Calculated properties

lanthanum platinum germanide La₃Pt₄Ge₂ [C2/m], neutral V_{La} center (site 2 of 2), vs. pure elements, 27 atoms/cell; HSE06 hybrid DFT (remark: doubtful: it includes the strain energy of another functional's geometry); E_f 4.5 eV
Li2HgBr4 [P-42m], neutral Li vacancy, 28-atom cell, from the pure elements; SevenNet-0+D3(BJ) (machine-learned potential); E_f 3.3 eV
Hf2Ta2C3 [R3m], neutral Hf interstitial, 28-atom cell, from the pure elements; HSE06 hybrid DFT (remark: doubtful: it includes the strain energy of another functional's geometry); E_f 9.0 eV
RuCu5 [C2/m], neutral C interstitial, 30-atom cell, Ru-rich; r2SCAN meta-GGA; E_f 1.3 eV
intermetallic La₂PdZn₄Ga₃ [P-4m2], neutral Znᵢ center, vs. pure elements, 30 atoms/cell; HSE06 hybrid DFT (remark: doubtful: it includes the strain energy of another functional's geometry); E_f 1.2 eV
NbRh7 [Fm-3m], neutral C interstitial, 32-atom cell, Nb-rich; DFT (PBEsol); E_f 0.8 eV
Zr2FeNi9 [P4/mmm], neutral Fe vacancy, 48-atom cell, from the pure elements; DFT (PBEsol); E_f 1.9 eV
intermetallic La₂Cu₃ZnAl₄ [P-4m2], neutral V_{Al} center (site 2 of 3), vs. pure elements, 30 atoms/cell; DFT (PBEsol); E_f 2.3 eV
Ba8Bi5Te [I-4], neutral C interstitial, 28-atom cell, from the pure elements; r2SCAN+SOC (remark: doubtful: it includes the strain energy of another functional's geometry); E_f 3.7 eV
LiBaBi [P4/nmm], neutral Bi vacancy, 24-atom cell, from the pure elements; vdW-DF (remark: doubtful: it includes the strain energy of another functional's geometry); E_f 4.1 eV
indium gallium aluminum antimonide In₂Ga₄AlSb₇ [Imm2], neutral V_{Sb} center (next to 1 Al and 3 Ga), vs. pure elements, 28 atoms/cell; r2SCAN+D4 (remark: doubtful: it includes the strain energy of another functional's geometry); E_f 3.3 eV
WCrMn4 [F-43m], neutral Mn-on-W antisite, 24-atom cell, from the pure elements; r2SCAN+rVV10 (remark: doubtful: the cells may differ in a second way, such as a distortion that only some of them made, so their differences needn't come from the stated change); E_f -1.1 eV
Mg3La4Zn [P4/mmm], neutral Zn vacancy, 32-atom cell, from the pure elements; SG4 (remark: doubtful: it includes the strain energy of another functional's geometry); E_f 1.4 eV
Ga8P7As [Fmm2], neutral P interstitial, 32-atom cell, from the pure elements; DFT-LDA (remark: doubtful: it includes the strain energy of another functional's geometry); E_f 3.2 eV
intermetallic TiCo₈ [I4/mmm], neutral V_{Co} center (next to 10 Co and 2 Ti), supercell size: 27 atoms, chemical potential limit: Ti-rich; SOGGA (remark: doubtful: it includes the strain energy of another functional's geometry); E_f 2.2 eV
Hf₂TiGeO₈ [P2], neutral V_{Hf} center (site 2 of 2), vs. pure elements, 36 atoms/cell; r2SCAN meta-GGA (remark: doubtful: two programs disagree under PBEsol); E_f 16.4 eV
magnesium indium tin oxide Mg₃In₂SnO₈ [Cm], neutral V_{O} center (site 5 of 8), vs. pure elements, 28 atoms/cell; HSE06 hybrid DFT (remark: doubtful: it includes the strain energy of another functional's geometry); E_f 4.5 eV
strontium calcium fluoride Sr₃CaF₈ [I4/mmm], neutral V_{Sr} center (site 2 of 2), vs. pure elements, 48 atoms/cell; r2SCAN meta-GGA; E_f 15.1 eV
Mg₂Zn₄SeTe₅ [P3m1], neutral Zn_{Te} center (site 5 of 5), vs. pure elements, 36 atoms/cell; r2SCAN+D3(BJ)-ATM; E_f 4.1 eV
cesium lutetium silver chloride Cs₂LuAgCl₆ [Fm-3m], neutral V_{Cl} center, vs. pure elements, 40 atoms/cell; r2SCAN meta-GGA; E_f 4.1 eV
In3AsSb2 [P3m1], neutral Sb vacancy (site 1 of 4), 36-atom cell, from the pure elements; r2SCAN meta-GGA (remark: doubtful); E_f 2.5 eV
Cd₅HgS₄Se₂ [P3m1], neutral Seᵢ center, vs. pure elements, 36 atoms/cell; PET-OMat-S (machine-learned potential); E_f 1.3 eV
La2AgAu3Sn4 [P-4m2], neutral Au-on-La antisite, 30-atom cell, from the pure elements; DFT (PBEsol); E_f 3.8 eV
Ga₂Al₂P₃As [C2], neutral V_{Ga} center, vs. pure elements, 32 atoms/cell; DFT-LDA (remark: doubtful: it includes the strain energy of another functional's geometry); E_f 4.3 eV
hafnium titanium niobium nitride HfTi₄NbN₆ [P4mm], neutral Nb_{Ti} center (site 1 of 4), vs. pure elements, 48 atoms/cell; TM (remark: doubtful: it includes the strain energy of another functional's geometry); E_f 1.3 eV
intermetallic CrCo₃ [P4/mmm], neutral V_{Cr} center, supercell size: 32 atoms, chemical potential limit: Co-rich; r2SCAN meta-GGA (remark: doubtful); E_f 0.4 eV
IrAsTe [P2₁/c], neutral V_{Ir} center, vs. pure elements, 24 atoms/cell; optB88-vdW (remark: doubtful: it includes the strain energy of another functional's geometry); E_f 2.5 eV
tantalum niobium tungsten sulfide TaNb₂WS₈ [Imm2], neutral W_{Nb} center, vs. pure elements, 24 atoms/cell; HSE06+D3(BJ) (remark: doubtful: it includes the strain energy of another functional's geometry); E_f 0.8 eV
intermetallic LaY₁₄Zr [P4/mmm], neutral La_{Y} center (site 3 of 5), vs. pure elements, 32 atoms/cell; HSE06 hybrid DFT (remark: doubtful: it includes the strain energy of another functional's geometry); E_f 0.0 eV
La₅Ge₂Sb [Fmmm], neutral V_{Sb} center, vs. pure elements, 32 atoms/cell; PET-OMat-S (machine-learned potential); E_f 3.6 eV
CdSb₆S₈I₄ [P-1], neutral Cd_{I} center (3-fold site), vs. pure elements, 38 atoms/cell; DFT (PBEsol); E_f 2.2 eV
intermetallic SrMg₅ [P4/mmm], neutral V_{Mg} center (site 2 of 3), supercell size: 54 atoms, chemical potential limit: Mg-rich; MS-PBEl (remark: doubtful); E_f 0.6 eV